Computed values

Crystal & Symmetry & Case & Theory & Remark & Result \\
\hline
the aqueous cleavage of the Si-C bond of Si(OH)2F-CH2SiH3 (a cluster model of SiC or SiCO) by F⁻ & - & 3 further explicit waters, etchant at 1 mol/L, associative path & r²SCAN-D4/SMD//B3LYP-D4 & this method missed its lab check & ΔG(separated reactants → reactant complex) at 25 °C 5.1 kJ mol⁻¹; Gibbs free energy change at 25 °C from the separated reactants to transition state 1 (Si-F bond-forming step) 28.7 kJ mol⁻¹; Gibbs free energy change for forming the intermediate adduct from the separated reactants at 25 °C 14.8 kJ mol⁻¹; free energy of the second transition state (Si–C bond breaking and hydrogen transfer) relative to the isolated reactants at 25 °C 130.6 kJ mol⁻¹; relative Gibbs energy of the post-reaction complex (25 °C, separated reactants as zero) -81.2 kJ mol⁻¹ \\
the gas-phase reaction Y(EtCp)3 + NH3 → Y(EtCp)2(NH2) + EtCpH & - & - & ωB97M(2)//PBE0-D3(BJ) & not checked against measurements; the saddle lies below the separated products; the barrier from the reactants' complex may be much higher & enthalpy of activation at 298 K (one step, relative to separated reactants) 64.8 kJ mol⁻¹ \\
Lu-Pt-Al compound LuPtAl & Pnma & r2SCAN structure, axes b < a < c & r²SCAN+SOC & - & (ρ₀λ)_a, constant mean free path 17.7 ×10⁻¹⁶ Ω m²; product of bulk resistivity and electron mean free path for current along b, with constant mean free path 16.4 ×10⁻¹⁶ Ω m²; ρ₀λ product along c (constant mean free path approximation) 34.0 ×10⁻¹⁶ Ω m²; resistivity times electron mean free path (same λ for all states, from the directional mean of the conductivity) 20.4 ×10⁻¹⁶ Ω m² \\
amorphous InGaZnO4 & - & metal with a share of the trapped electrons at an O vacancy (charge 0) & LAK on r²SCAN geometries & such values missed their lab check; a learned potential made the glass; some sites may ionize in a larger cell; some sites include a lasting rearrangement of the glass & size of the quadrupole coupling C_Q of ⁷¹Ga (mean over the 7 sites where it's bonded to 4 O) 20.6 MHz \\
transition structure for IrH(CH$_{2}$CHCH$_{2}$)(OH)(CO)$_{3}$ formation from Ir(CH$_{2}$CHCH$_{2}$)(CO)$_{3}$ and H$_{2}$O by gas-phase oxidative addition & - & singlet path & ωB97X-D3(BJ) & - & modulus of the imaginary frequency ω‡ 1423 cm⁻¹; Σq_Hirshfeld (atoms of reactant 1) 0.14 e \\
Nb(CH3O)4 adsorbed on Si-terminated NbSi2(10-12) & - & - & rev-vdW-DF2 & some starts fell apart, so it may be short-lived & Bader charge on the adsorbate (net) -1.11 e; ΔΦ upon adsorption (1 adsorbate per 1.53 nm²) -0.86 eV; ω$_{max}$ of the adsorbate (harmonic) 3041 cm⁻¹ \\
Ag_5 cluster adsorbed on Ru(0001) & - & unreacted with the surface & RPBE & the same calculation in r2SCAN+rVV10 missed its lab check & energy of the heaped or upright form less the flat-lying form 0.49 eV \\
α-cristobalite SiO$_{2}$(101) with 4.9 Q3 silanols (single Si-OH) per nm² & - & reaction O-SiMe3* + AlMe3 → O-AlMe2* + SiMe4 (inhibitor's displacement; following O-H* + SiMe3(NMe2) → O-SiMe3* + HNMe2; the grafted Si is bonded to one O of the surface), 1.63 nm² cell & HSE06-D3(BJ)//r²SCAN+rVV10 & not checked against measurements & activation energy from the adsorbed state 2.30 eV; relative energy of the transition state (zero = separated reactants) 1.07 eV; E$_{a}$,rev (from adsorbed products) 2.43 eV \\
180° wall between polar domains on the (11-20) plane of wurtzite Al$_{0.750}$Sc$_{0.250}$N & - & the armchair inversion boundary, one random arrangement of 240 sites & r²SCAN+rVV10 & - & single-domain lattice parameter a 3.217 Å; cell length c (monodomain) 5.016 Å \\
amorphous In-Ga-Zn-O (In:Ga:Zn = 1:1:2) & - & Ga atom (bonded to 4 O; 3.53 Å from the defect) at an O vacancy holding one H (charge +1; as H on metal; the missing O was bonded to 1 In, 1 Ga and 2 Zn; nearest metals In at 2.0 Å, Zn at 2.3 Å, Zn at 2.4 Å, Ga at 2.7 Å and Zn at 3.5 Å) & LAK on r²SCAN geometries & such values missed their lab check; a learned potential made the glass; includes a lasting rearrangement of the glass & nuclear quadrupole coupling constant C_Q of ⁷¹Ga 26.2 MHz \\
BaRh3Pb6 & Cmcm & r2SCAN structure, axes c < a < b & GGA-PBEsol & - & average Fermi velocity 4.83 ×10⁵ m/s \\
the (40-41) twin boundary in WC-type WC & - & - & r2SCAN meta-GGA & not checked against measurements; a lower structure may exist & separation energy 4.74 J/m^2 \\